Calculated properties

According to r2SCAN+rVV10, TMG on clean Ru(10-10) (molecularly adsorbed at 1.09 per nm²) (remark: at best metastable, as a reacted form is lower in r2SCAN+rVV10) has a net atoms-in-molecules (Bader) charge on the adsorbate of 0.05 e and a work function shift upon adsorption of -1.15 eV.

At the r2SCAN+rVV10 level, a vacancy of Pt beside an adatom of H in free-standing monolayer 1T-PtSe2 (remark: an unsure charge correction; such values missed their lab check) shows a (2-/-) double acceptor level above the valence band of 2.16 eV, a (2-/-) double acceptor level below the conduction band of -0.59 eV and a charge-state transition energy E(-1/-2) on the absolute vacuum scale of -3.79 eV.